First-principles data

At the r2SCAN with HSE06 band edges level, Sb incorporated on the Te sublattice (SbTe) in double perovskite Ca$_3$O$_6$Te (at the defect's most favorable μ limit) (remark: further charges may be stable) shows a formation energy for E$_F$ in the middle of the band gap of -0.44 eV.
At the r²SCAN level, 21R-CSi(10$\bar{1}$1) (C termination above Si, C, Si and C, from the bulk band edges) shows an ionization energy of 5.9 eV. In the lab, CSi (phase not stated) shows an ionisation energy of 6.46 eV (p-type; sum of electron affinity and band gap).
According to r2SCAN with HSE06 band edges, N incorporated on the S sublattice (NS) in Ag$_3$RbS$_2$ in C2/m, #12 (on the 4i (0.48, 0, 0.77) site) has a zero-phonon line for hole capture in charge state -1 of 0.97 eV, a lattice reorganization energy λ (h⁺ capture, initial q = -1) of 0.51 eV, an average phonon energy ⟨ħω⟩ for hole trapping at a defect of charge -1 of 15 meV, a Huang–Rhys factor S (lower bound, hole capture, q = -1) of 33.6, a classical NMP hole-capture barrier (initial charge state -1) of 0.10 eV and a luminescence band maximum for radiative capture of a hole by the defect with charge -1 of 0.46 eV.
At the HSE06 level, F incorporated on the O sublattice (FO) in alpha-quartz GeO$_2$ in P3$_1$21, #152 shows a transition level ε(+1/-1) measured from the VBM of 4.24 eV and a transition level ε(+1/-1) measured down from the CBM of 1.22 eV.